DFT results

PBEsol gives Sn2Sb2Te3S2 (Cm) (-4.5% biaxial strain in the (100) plane, other dimensions held) an energy difference ΔE with respect to the unstrained lattice of 47.37 meV per atom and a mean biaxial stress (tension positive) of -5.906 GPa. PET-MAD-S 1.6 (machine-learned potential) gives Al<sub>3</sub>BNP<sub>3</sub> (Cm) ((010) in-plane biaxial strain of -1%) an energy difference ΔE with respect to the unstrained lattice of 2.339 meV per atom and a mean biaxial stress (tension positive) of -2.450 GPa. rigid-ion Morse (force field) gives MgZnO<sub>2</sub> (Cm) ((001) plane strained biaxially by +1.6%, remaining dimensions unchanged) an energy difference ΔE with respect to the unstrained lattice of 5.216 meV per atom and a mean biaxial stress (tension positive) of 4.291 GPa. MACE-MPA-0 (machine-learned potential) gives CuAg<sub>7</sub> (Fm-3m) ((100) in-plane biaxial strain of +1%) an energy difference ΔE with respect to the unstrained lattice of 1.494 meV per atom and a mean biaxial stress (tension positive) of 1.371 GPa. r2SCAN gives BaF<sub>2</sub> (P4/nmm) ([110] axis strained by -1.5%, remaining dimensions unchanged) an energy difference ΔE with respect to the unstrained lattice of 0.973 meV per atom and a uniaxial stress (tension positive) of -1.180 GPa. MS-B86bl gives wurtzite CdS (under +3% shear between [0001] and [11-20]) an energy difference ΔE with respect to the unstrained lattice of 1.090 meV per atom and a shearing stress (τ) of 0.447 GPa. PBEsol predicts that stannite Cu<sub>2</sub>HgGeS<sub>4</sub> ((110) in-plane biaxial strain of -1%) has an energy difference ΔE with respect to the unstrained lattice of 1.682 meV per atom and a mean biaxial stress (tension positive) of -1.394 GPa. r2SCAN predicts that Ba<sub>4</sub>Zn<sub>2</sub>PNAs<sub>2</sub> (Pm) ((001) in-plane biaxial strain of -1%) has an energy difference ΔE with respect to the unstrained lattice of 1.394 meV per atom and a mean biaxial stress (tension positive) of -0.732 GPa. r2SCAN gives Ga<sub>6</sub>P<sub>2</sub>AsSb<sub>3</sub> (P3m1) ((0001) in-plane biaxial strain of +2%) an energy difference ΔE with respect to the unstrained lattice of 8.208 meV per atom and a mean biaxial stress (tension positive) of 2.674 GPa. PET-OMAD-S (machine-learned potential) gives Ba3Ge2Si2 (Immm) (+2.25% biaxial strain in the (001) plane, other dimensions held) an energy difference ΔE with respect to the unstrained lattice of 7.392 meV per atom and a mean biaxial stress (tension positive) of 1.760 GPa. PET-OMat-S (machine-learned potential) gives MnGaAl<sub>3</sub> (Imma) ((001) in-plane biaxial strain of +1.5%) an energy difference ΔE with respect to the unstrained lattice of 4.472 meV per atom and a mean biaxial stress (tension positive) of 2.976 GPa. PET-OMat-S (machine-learned potential) gives Ag<sub>2</sub>HgSiSe<sub>3</sub>Te (Cm) ((010) plane strained biaxially by +1.5%, remaining dimensions unchanged) an energy difference ΔE with respect to the unstrained lattice of 3.824 meV per atom and a mean biaxial stress (tension positive) of 1.392 GPa.